PBE0-D3(BJ) predicts that the gas-phase reaction Li(triaz) → Li + triaz (triaz: 1,3-diisopropyltriazenido) has a reactant Li-N distance to the leaving group of 1.889 Å, a sum of Wiberg-Mayer bond orders to the leaving ligand of 0.41, a Σq_Bader over the atoms of the leaving ligand, reactant state of -0.91 e and an electronic dissociation energy with fragments kept at their geometries in the reactant of 373 kJ/mol.
PBE0-D3(BJ) gives the gas-phase reaction Li(Me-amd) → Li + Me-amd (Me-amd: N,N'-dimethylacetamidinato) a reactant Li-N distance to the leaving group of 1.870 Å, a sum of Wiberg-Mayer bond orders to the leaving ligand of 0.33, a Σq_Bader over the atoms of the leaving ligand, reactant state of -0.91 e and an electronic dissociation energy with fragments kept at their geometries in the reactant of 376 kJ/mol.